Simulation summary

| compound | symmetry | system | method | result |
|---|---|---|---|---|
| Bi$_{3}$Ba$_{2}$Au$_{8}$P | Pm | - | PBEsol | mass density 12.40 g/cm^3; mean nearest-neighbor separation 2.779 Å; unit cell dimension a 8.628 Å; b lattice parameter 4.665 Å; lattice parameter c 9.170 Å; ∠(a, c) of the conventional cell 114.5 ° |
| CdAu$_{2}$GeSe$_{4}$ | Amm2 | - | r2SCAN | mass density 7.038 g/cm^3; mean nearest-neighbor separation 2.495 Å; unit cell dimension a 4.284 Å; b lattice parameter 8.441 Å; lattice parameter c 11.68 Å; mean Se-site bond distance (CN = 4) 2.581 Å |
| RuMg$_{6}$S$_{6}$O$_{2}$ | I4/mmm | - | HSE06 | mass density 3.119 g/cm^3; mean nearest-neighbor separation 2.371 Å; unit cell dimension a 7.039 Å; lattice parameter c 10.13 Å; mean Ru-site bond distance (CN = 2) 1.971 Å |
| AgPd$_{4}$Re | Pmmm | - | r2SCAN | mass density 13.18 g/cm^3; mean nearest-neighbor separation 2.663 Å; unit cell dimension a 2.746 Å; b lattice parameter 3.979 Å; lattice parameter c 8.298 Å; mean Re-site bond distance (CN = 12) 2.734 Å |
| C$_{12}$H$_{12}$Cl$_{4}$N$_{2}$Ni | P$\bar{1}$ | - | r2SCAN+D3(BJ) | mass density 1.856 g/cm^3; mean nearest-neighbor separation 1.275 Å; unit cell dimension a 6.630 Å; b lattice parameter 7.246 Å; lattice parameter c 7.858 Å; mean Ni-site bond distance (CN = 4) 2.194 Å |
| MgHg2S3 | Cm | Imm2 order | HSE06 | mass density 5.814 g/cm^3; mean nearest-neighbor separation 2.489 Å |
| AgLuOSe | P4/nmm | - | PBEsol | mass density 9.146 g/cm^3; mean nearest-neighbor separation 2.472 Å; unit cell dimension a 3.856 Å; lattice parameter c 9.226 Å; mean Lu-site bond distance (CN = 4) 2.205 Å |
| Hf2Zr2C2SeS | P3m1 | P3m1 order with 37% unlike pairs | r2SCAN | mass density 8.937 g/cm^3; mean nearest-neighbor separation 2.408 Å |
| Ta5Ag3 | C2/m | - | r2SCAN | mass density 14.35 g/cm^3; mean nearest-neighbor separation 2.697 Å; unit cell dimension a 10.16 Å; b lattice parameter 4.705 Å; lattice parameter c 6.450 Å; ∠(a, c) of the conventional cell 112.8 ° |
| Hg$_{3}$Mg$_{3}$Se$_{2}$Te$_{4}$ | P3m1 | - | PBEsol | mass density 5.884 g/cm^3; mean nearest-neighbor separation 2.707 Å; unit cell dimension a 4.486 Å; lattice parameter c 21.75 Å; mean Hg-site bond distance (CN = 4) 2.784 Å |
| Cu$_{3}$NiTi$_{8}$ | P4/mmm | - | r2SCAN | mass density 5.824 g/cm^3; mean nearest-neighbor separation 2.666 Å; unit cell dimension a 2.941 Å; lattice parameter c 20.84 Å; mean Cu-site bond distance (CN = 12) 2.773 Å |
| Al$_{8}$Ni$_{4}$CoTi | P2/m | - | r2SCAN | mass density 4.864 g/cm^3; mean nearest-neighbor separation 2.434 Å; unit cell dimension a 7.027 Å; b lattice parameter 4.054 Å; lattice parameter c 7.136 Å; ∠(a, c) of the conventional cell 110.6 ° |
| V$_{2}$ZrC | Cmcm | - | r2SCAN | mass density 6.624 g/cm^3; mean nearest-neighbor separation 2.282 Å; unit cell dimension a 3.176 Å; b lattice parameter 9.246 Å; lattice parameter c 7.005 Å; mean Zr-site bond distance (CN = 15) 2.867 Å |
| Bi$_{2}$Pb$_{7}$ | P$\bar{3}$1m | (0001) plane strained biaxially by -0.8% | r2SCAN | mass density 11.09 g/cm^3; ε$_{zz}$ (z normal to the (0001) plane) 0.656 % |
| SnNb$_{7}$ | I4/mmm | - | r2SCAN | mass density 8.644 g/cm^3; mean nearest-neighbor separation 2.844 Å; unit cell dimension a 4.691 Å; lattice parameter c 13.43 Å; mean Sn-site bond distance (CN = 8) 2.941 Å |
| Cu$_{9}$Ag$_{2}$ZnNi$_{3}$ | Cm | - | PBEsol | mass density 9.493 g/cm^3; mean nearest-neighbor separation 2.499 Å; unit cell dimension a 4.464 Å; b lattice parameter 7.730 Å; lattice parameter c 10.54 Å; ∠(a, c) of the conventional cell 98.06 ° |
| BiSn$_{2}$Ni$_{3}$ | Cmcm | - | r2SCAN | mass density 9.742 g/cm^3; mean nearest-neighbor separation 2.572 Å; unit cell dimension a 12.04 Å; b lattice parameter 6.934 Å; lattice parameter c 5.082 Å; mean Bi-site bond distance (CN = 6) 2.663 Å |
| Ag$_{4}$Cu$_{4}$Ir | I4/mmm | - | r2SCAN | mass density 11.27 g/cm^3; mean nearest-neighbor separation 2.600 Å; unit cell dimension a 7.987 Å; lattice parameter c 4.053 Å; mean Ir-site bond distance (CN = 12) 2.771 Å |
| Np$_{2}$KS$_{6}$ | Immm | - | PBEsol | mass density 5.739 g/cm^3; mean nearest-neighbor separation 2.480 Å; unit cell dimension a 3.892 Å; b lattice parameter 5.296 Å; lattice parameter c 19.81 Å; mean S-site bond distance (CN = 4) 2.707 Å |
| SnAgSr | P$\bar{6}$2m | - | r2SCAN | mass density 6.474 g/cm^3; mean nearest-neighbor separation 3.078 Å; unit cell dimension a 8.021 Å; lattice parameter c 4.339 Å; mean Sn-site bond distance (CN = 12) 3.357 Å |
| Hf2V6SiGe3 | C2 | - | r2SCAN | mass density 8.341 g/cm^3; mean nearest-neighbor separation 2.530 Å; unit cell dimension a 8.589 Å; b lattice parameter 8.249 Å; lattice parameter c 5.106 Å; ∠(a, c) of the conventional cell 90.03 ° |
| Ga$_{2}$InBP$_{4}$ | P1 | - | HSE06 | mass density 4.193 g/cm^3; mean nearest-neighbor separation 2.196 Å; unit cell dimension a 7.560 Å; b lattice parameter 7.546 Å; lattice parameter c 7.583 Å |
| Li2HgBr4 | I-4 | - | HSE06 | mass density 4.206 g/cm^3; mean nearest-neighbor separation 2.554 Å |
| AlIr$_{5}$ | P4/mmm | - | PBEsol | mass density 18.96 g/cm^3; mean nearest-neighbor separation 2.644 Å; unit cell dimension a 3.296 Å; lattice parameter c 7.963 Å; mean Ir-site bond distance (CN = 10) 2.676 Å |